SmFe₄Al₈ (I4/mmm, No. 139) by r2SCAN meta-GGA => plasma energy ħω_p 3.85 eV, √⟨v_F²⟩ 4.03 ×10⁵ m/s, ρ·λ 15.5 ×10⁻¹⁶ Ω m², lowest plasma frequency ωp 3.06 eV, max. plasma freq. 4.19 eV, product of bulk resistivity and mean free path (ρ0λ) along the optimal axis 13.2 ×10⁻¹⁶ Ω m²
AgAuTeSe₃ (P2₁/m, No. 11) by HSE06 hybrid DFT => calculated smallest direct band-gap energy Eg,dir 1.04 eV, calculated band gap with SOC 0.27 eV, calculated lowest direct energy gap with spin–orbit effects 1.06 eV
CsRbSnSe₂S (C2/m, No. 12) by r2SCAN + SOC => valence-band spin splitting Δv 0.00 meV, linear spin-splitting coefficient for holes 0.00 eV Å, spin-orbit-induced spin splitting in the conduction band 0.00 meV, SOC-induced spin-splitting parameter α (conduction band) 0.00 eV Å
Ca3Au4Al2 (C2/m) by r2SCAN meta-GGA (remark: metallic, and in good metals electrons carry most of the heat) => Pugh's ratio B/G 2.88, longitudinal sound velocity 3.50 km/s, transverse speed of sound 1.71 km/s, average sound velocity 1.92 km/s, Debye temp. 203 K, minimum lattice thermal conductivity 0.49 W m-1 K-1
FeTa₂Se₄ (C2/m, No. 12) by r2SCAN meta-GGA => heat of formation -0.7 eV per atom
BaAgIn2Ga (I4mm) by r2SCAN meta-GGA => compression modulus 50 GPa
Sr₂AgGe₂ (C2/m, No. 12) by r2SCAN meta-GGA => L* (CIELAB colour) 70, CIELAB a* -2, CIELAB yellow-blue coordinate b* -4, chroma C* 4
Na2SnF6 (P42/mnm) by r2SCAN meta-GGA => EFG tensor eigenvalue Vzz for Na -0.47 ×10²¹ V/m², Na quadrupolar asymmetry parameter ηQ 0.94, magnitude of the Na quadrupole coupling constant 1.17 MHz, max. NQR freq. (Na) 0.665 MHz, EFG tensor eigenvalue Vzz for Sn -3.15 ×10²¹ V/m², Sn quadrupolar asymmetry parameter ηQ 0.99
KPr(SO₄)₂ (P1̄, No. 2) by r2SCAN meta-GGA => electron band mass 5.10 m0
LaZr₂ (Cmcm, No. 63) by r2SCAN meta-GGA => ε″ (interband, 0.5 eV) 117, ε″ (interband, 0.75 eV) 78, ε″ (interband, 1 eV) 56, ε″ (interband, 1.25 eV) 47, ε″ (interband, 1.5 eV) 38, ε″ (interband, 2 eV) 26
Sr₂CaBi₂ (P3̄m1, No. 164) by r2SCAN+rVV10 => heat of formation -1.0 eV per atom
MgW4O12 (P1) by r2SCAN+U => EFG tensor eigenvalue Vzz for Mg 1.23 ×10²¹ V/m², Mg quadrupolar asymmetry parameter ηQ 0.65, magnitude of the Mg quadrupole coupling constant 5.90 MHz, max. NQR freq. (Mg) 1.65 MHz
CaCuScS3 (Pnma) by r2SCAN meta-GGA => ⟨V_Bader⟩(Ca) 13.4 Å³, ⟨V_Bader⟩(Cu) 12.3 Å³, ⟨V_Bader⟩(Sc) 10.1 Å³, ⟨V_Bader⟩(S) 26.0 Å³
Sr₃ZnCoO₆ (C2/c, No. 15) by r2SCAN+U => mean atoms-in-molecules (AIM) charge on Sr 1.59 e, mean atoms-in-molecules (AIM) charge on Zn 1.27 e, mean atoms-in-molecules (AIM) charge on Co 1.61 e, mean atoms-in-molecules (AIM) charge on O -1.27 e
C₂₈H₂₆Mn₂N₄O₁₀ (P1̄, No. 2) by r2SCAN+rVV10 shifted to the HSE06 gap => static refractive index n(0) 1.74, electronic dielectric constant 3.03, index of refraction at 589 nm 1.78, Δn (long-wavelength limit) 0.332, birefringence value (Δn) at λ = 589 nm 0.374, Abbe coefficient 23
Ca₂AgGa (Amm2, No. 38) by r2SCAN meta-GGA => heat of formation -0.4 eV per atom
Zr₄PtN₂ (Cmcm, No. 63) by r2SCAN meta-GGA => volume per atom 16 Å^3/atom
diaspore (AlO(OH)) (Pnma, No. 62) by r2SCAN shifted to the HSE06 gap => static refractive index n(0) 1.67, electronic dielectric constant 2.78, index of refraction at 589 nm 1.68, Δn (long-wavelength limit) 0.045, birefringence value (Δn) at λ = 589 nm 0.046, Abbe coefficient 94 [observed: refractive index 1.75 (diaspore, at 589 nm), size of the birefringence 0.048 (diaspore, at 589 nm, gamma minus alpha)]
Pd₄Cu₃Si (I4/mmm, No. 139) by r2SCAN meta-GGA => occupation n_4d per Pd atom 9.4, occupied Pd 4d band center relative to the Fermi level -3.50 eV, occupation n_3d per Cu atom 9.8, occupied Cu 3d band center relative to the Fermi level -2.46 eV, occupation n_3p per Si atom 2.8, occupied Si 3p band center relative to the Fermi level -4.77 eV
Y₂Pd₉Ag (P4/mmm, No. 123) by r2SCAN meta-GGA => reflectance at a wavelength of 450 nm 54 %, reflectance at a wavelength of 550 nm 48 %, reflectance at a wavelength of 633 nm 45 %, reflectance at a wavelength of 650 nm 46 %
Rh2O3(II)-type In₂O₃ by r2SCAN meta-GGA => EFG tensor eigenvalue Vzz for In 6.24 ×10²¹ V/m², In quadrupolar asymmetry parameter ηQ 0.47, magnitude of the In quadrupole coupling constant 116 MHz, max. NQR freq. (In) 19.1 MHz
CsRb₂Mo₃F₁₂ (R3̄m, No. 166) by r2SCAN+U shifted to the HSE06 gap => direct absorption onset at α = 1 μm⁻¹ 4.27 eV, calculated absorption onset energy minus bandgap 0.63 eV, direct absorption onset at α = 10 μm⁻¹ 7.45 eV, α_dir(589 nm) 0.00 per μm, ideal solar cell efficiency η (thickness L = 0.5 μm, direct absorption) 0.0 %
ErAuIn (P6̄2m, No. 189) by r2SCAN meta-GGA => N(EF) including spin-orbit coupling 0.31 per eV per atom
AcOF (R3̄m, No. 166) by r2SCAN shifted to the HSE06 gap => static refractive index n(0) 1.79, electronic dielectric constant 3.19, index of refraction at 589 nm 1.81, Δn (long-wavelength limit) 0.015, birefringence value (Δn) at λ = 589 nm 0.016, Abbe coefficient 56
Sc₂Br₂Cl (C2/m, No. 12) by r2SCAN+rVV10 => occupation n_3d per Sc atom 1.7, mean energy of the filled scandium 3d states measured from the valence band edge -2.05 eV, occupation n_4p per Br atom 5.4, mean energy of the filled bromine 4p states measured from the valence band edge -4.55 eV, occupation n_3p per Cl atom 5.4, mean energy of the filled chlorine 3p states measured from the valence band edge -5.80 eV
Tl2U2HfTe6 (C2/m) by r2SCAN+rVV10 => heat of formation -0.8 eV per atom
Ba2MnTeO6 (Fm-3m) by HSE06 hybrid DFT => calculated energy band gap 2.3 eV
Y₅Ge₃C (P6₃/mcm, No. 193) by r2SCAN meta-GGA => calculated density 5.52 g/cc
Sc₃Mg₂Rh (Cmmm, No. 65) by r2SCAN meta-GGA => real part of the dielectric constant at a wavelength of 633 nm -5.7, imaginary relative permittivity (2nk) at 633 nm 16
LaAg₂IrO₆ (P2₁/c, No. 14) by r2SCAN meta-GGA => magnitude of the Ir spin magnetic moment with spin-orbit coupling 0.52 Bohr magnetons
In2AlMoO6 (R3) by r2SCAN+U => total magnetic moment per atom 0.0 μ_B/atom
ThHTeBr (R3m, No. 160) by HSE06 hybrid DFT => calculated energy band gap 2.6 eV